Calculated properties

compound & space group & case & theory & remark & result \\
\hline
Cu on the Ni site at the (110) twin boundary in MnP-type NiSi & - & areal solute density 2.94 atoms/nm² & r2SCAN + Landauer transport & this method missed its lab check on pure metals' clean boundaries; may not be converged & specific resistance added to the clean boundary's -0.12 fΩ m²; specific resistance 1.05 fΩ m²; mean electron reflection probability 38.9 %; Landauer conductance per area 0.3698 ×10¹⁵ S/m² \\
(101) face of alpha-cristobalite SiO$_2$ carrying 4.9 hydroxyls per square nanometre as single silanols & - & O atom (in C6H15HfO3; bonded to C and Hf; one of 3 alike) of the adsorbed product of the step O-H* + Hf(OEt)4 → O-Hf(OEt)3* + EtOH, adsorption density 0.61 nm⁻² & r2SCAN+rVV10 & the product may have lower forms & bond length O-C 1.41 Å; bond length O-Hf 1.90 Å; height above the adsorbate-free surface's top heavy atom 2.5 Å \\
the aqueous cleavage of the Si-N bond of Si(OH)3-NH2 (a cluster model of silicon nitride) by NH2O⁻ & - & 3 further explicit waters, etchant at 1 mol/L, associative path & r2SCAN-D4/SMD//B3LYP-D4 & this method missed its lab check; ωB97M-V's Si-N barriers are far below those from measured etch rates & Gibbs energy barrier at 25 °C (largest rise from the reactants or any minimum reached first) 39.2 kJ/mol; log10 of the Eyring rate per bond in s⁻¹ (25 °C, 1 mol/L of etchant) 5.9 \\
breakup of the free negative ion GaBrI⁻ into GaI and Br⁻ fragments & - & - & ωB97M-V//ωB97X-D3(BJ) & not checked against measurements & dissociation energy at 0 K 1.51 eV \\
h-boron nitride & P6$_3$/mmc & Pt$_{\mathrm{B}}$ & HSE & spin-orbit coupling matters here, and is left out; less sure for a partly filled d or f shell; the host's gap may be too narrow & transition level above valence band (+1/0) 1.77 eV; transition level below conduction band (+1/0) 3.74 eV; transition level above valence band (0/-1) 3.11 eV; transition level below conduction band (0/-1) 2.40 eV; transition level above valence band (-1/-2) 4.34 eV; transition level below conduction band (-1/-2) 1.17 eV \\
reaction 2 RhH(PF3)4(g) + 9 Al(CH3)3(g) + 7/2 H2(g) → Rh2Al9(s) + 8 PF3(g) + 18 CH3(g) + 9 CH4(g) & - & - & r2SCAN+rVV10//rev-vdW-DF2 & this method missed its lab check, putting depositions too far uphill & electronic reaction energy 22.60 eV; reaction free energy with each gas at 1 bar (200 °C) 8.84 eV; reaction free energy with each gas at 1 bar (300 °C) 6.24 eV; reaction free energy with each gas at 1 bar (400 °C) 3.71 eV \\
gaseous AlH2(PH3) & - & name: dihydrido(phosphine)aluminium & B2GP-PLYP-D3(BJ)//ωB97X-D3(BJ) & not checked against measurements & vertical ionization energy 6.59 eV; adiabatic ionization energy 5.81 eV; vertical electron affinity 0.34 eV; adiabatic electron affinity 0.69 eV; anion vertical detachment energy 1.04 eV \\
amorphous oxide with a metal composition of In:Ga:Zn = 3:1:2 & - & Zn atom (bonded to 4 O; 3.72 Å from the defect) at an O vacancy (charge 0; the missing O was bonded to 1 In, 1 Ga and 2 Zn; nearest metals Ga at 1.8 Å, Zn at 1.9 Å, Zn at 2.4 Å, In at 2.5 Å and In at 3.4 Å) & r²SCAN & such values missed their lab check; a learned potential made the glass & quadrupole coupling C_Q of ⁶⁷Zn -27.8 MHz; field-gradient asymmetry η 0.68 \\
isolated neutral Cs–Cs atom pair & - & minimum-energy electronic state among those found & scalar-relativistic r2SCAN & - & highest occupied orbital energy (1.4 Å apart) -2.50 eV; highest occupied orbital energy (1.5 Å apart) -2.84 eV; highest occupied orbital energy (1.6 Å apart) -2.86 eV; highest occupied orbital energy (1.8 Å apart) -3.01 eV; highest occupied orbital energy (2 Å apart) -2.72 eV; highest occupied orbital energy (2.2 Å apart) -2.56 eV \\
gas-phase reaction GaMe2Cl + H2O → GaMeCl(OH) + CH4 & - & - & PBE0-D3(BJ) & not checked against measurements & reaction enthalpy at 298 K -65.9 kJ/mol; reaction entropy at 298 K and 1 bar -14 J/(mol K) \\
solid Ga(C13H35N3Si3)Cl (C13H35N3Si3 has SMILES C[Si](C)(C)[N-]CCN(CC[N-][Si](C)(C)C)[Si](C)(C)C) & - & hypothetical P21/c molecular crystal with 4 formula units in the primitive cell, packing taken from the Al analog & rev-vdW-DF2 & - & density 1.285 g/cm³; lattice constant along the unique axis 10.148 Å \\
hexagonal silicon carbide (SiC) & P6$_3$mc & Si vacancy in the core of the Si-core 30° partial of Shockley type on the basal plane, 4H polytype, Burgers vector 1/3⟨1-100⟩, line along ⟨11-20⟩, glide plane (0001), core structure: glide set, with its core atoms paired along the line, one defect per 12.3 Å of line & HSE06 on r2SCAN geometries & the same calculation in r2SCAN missed its lab check in Si; a neighbour fills the vacancy at the core or in the bulk & binding energy to the dislocation (positive if they attract, Fermi level 0.72 eV above the valence band) 1.98 eV; binding energy to the dislocation (positive if they attract, Fermi level 2.96 eV above the valence band) 2.62 eV \\
clean TiN(100) & - & reaction [C5H7O2]* + MoOF4 → F* + [C5H7O2]MoOF3* at a full inhibitor layer of acetylacetone (enol) (bound by Hacac → C5H7O2* + ½ H2; 3.4 per nm²), surface cell area 1.78 nm², p = 10 Pa & transition-state theory on r2SCAN+rVV10 & not checked against measurements; each molecule is taken to wait as the bound ion; its electronic state is in doubt; the adsorbed precursor is ionized, so this holds only at about one per cell; the product can fall back, so it assumes a further step that takes 1 s; with estimated vibrations & log10 of the net rate per site in s⁻¹, ignoring competing reactions (250 °C) -8.2; log10 of the net rate per site in s⁻¹, ignoring competing reactions (400 °C) -6.9; log10 of the net rate per site in s⁻¹, ignoring competing reactions (550 °C) -7.3 \\
reaction TiF4(g) + 5/2 [AlI3]2(g) + 7/2 H2(g) → TiAl(s) + 4 AlFI2(g) + 7 HI(g) & - & - & ωB97M(2) with measured sublimation enthalpies and rev-vdW-DF2's formation energy of the solid & the same calculation in ωB97M-V missed its lab check & reaction enthalpy at 298 K 8.62 eV \\
amorphous InGaZnO4 of low density (5.24 g/cm³) & - & O atom (bonded to 1 In, 1 Ga and 1 Zn; 2.96 Å from the defect) at an O vacancy (charge +2; the missing O was bonded to 3 In and 1 Zn; nearest metals In at 2.4 Å, In at 2.6 Å, Zn at 2.8 Å, In at 3.2 Å and Zn at 3.3 Å) & HSE06 on r2SCAN geometries & such values missed their lab check; a learned potential made the glass; includes a lasting rearrangement of the glass & quadrupole coupling C_Q of ¹⁷O 5.18 MHz \\
isolated As⁰–Xe⁰ atom pair & - & spin-polarized (unrestricted), lowest state found & scalar-relativistic r2SCAN & spin-contaminated, so the true ground state's may differ & net number of unpaired spins (0.5 Å apart) 1 \\
polar o-HfO$_2$ with 6.25% of the cations replaced by Ti & - & uniform switching through the tetragonal structure, (111) film, ε$_{biax}$ = +3%, one quasirandom Hf$_{30}$Ti$_2$O$_{64}$ cell & LDA & the same calculation in r2SCAN+rVV10 missed its lab check; real films switch at far lower fields & intrinsic coercive field from the path's steepest slope (forward) 14.0 MV/cm; intrinsic coercive field from the path's steepest slope (backward) 9.6 MV/cm \\
subsurface interstitial N under the Ru(0001) surface & - & the most weakly bound atom of an adsorbed layer of 10.5 N atoms/nm² (6 per cell), with the others left on the surface, most stable site up to 2.15 Å deep & rev-vdW-DF2 & - & height of N above the clean surface's top atoms -1.12 Å; distance from N to the nearest Ru 1.88 Å; distance from N to the nearest other N of the layer 3.17 Å; Bader charge of N -0.88 e \\
wurtzite aluminum nitride & - & Ni$_{\mathrm{Al}}$, charge-state-specific ground-state geometry & r²SCAN & not checked against measurements & transition level above valence band (0/-1) 2.03 eV; pressure coefficient of the transition level's height above the valence band (0/-1) 12 meV/GPa; pressure coefficient of the transition level's depth below the conduction band (0/-1) 30 meV/GPa \\
cubic iridium (Ir) & Fm-3m & Bi replacing Ir at the peak of the γ-surface path for a 1/6[11-2] displacement on (111) & RPBE on r2SCAN geometries & not checked against measurements & segregation energy (on the site nearest the fault plane, negative if bound) -0.525 eV \\
S substituting for Co at the coincidence interface of Si-terminated CoSi2(111) with Ti(0001) & - & 0.86 nm² of interface per solute atom, supercell with 7:12 surface cells, rotation angle 10.9°, in-plane strains in Ti of -2.2% and -2.2% & r²SCAN & not checked against measurements; an idealized interface, with no sites tried inside the Ti; the partner has distorted; the fracture surfaces are metastable; a lower, rearranged form isn't counted; the host has moments that may be an artifact; the interface was relaxed in a higher electronic state; the conductor would break within itself first & free-surface segregation energy from a substitutional site in bulk CoSi2 (negative if bound) (solute on the Ti fracture surface) -4.08 eV \\
Ti in place of one Al atom in the top plane of the Al/Sc-terminated Al3Sc(111) surface & - & - & RPBE on rescaled rev-vdW-DF2 geometries & the same calculation in rev-vdW-DF2 missed its lab check on pure metals; not fully relaxed; magnetic, but relaxed without spin & substitution energy (Ti taken from solid Ti, Al returned to solid Al) 0.94 eV; segregation energy (from the like site 4.9 Å deep, negative if this site is favored) 0.14 eV \\
Ga-substituted wurtzite AlN (33.3% cation-site substitution) & - & stress-free, Al$_{32}$Ga$_{16}$N$_{48}$ SQS supercell, one configuration & LDA & - & static permittivity perpendicular to c (at fixed strain) 8.58; static permittivity along c (at fixed strain) 9.81 \\
Be-substituted m-phase HfO$_2$ (P21/c) with a Be cation fraction of 6.25% and a compensating O-vacancy fraction of 3.12% & - & stress-free, Hf$_{30}$Be$_2$O$_{62}$ SQS supercell, one configuration & HSE & not checked against measurements & mean optical permittivity 4.11 \\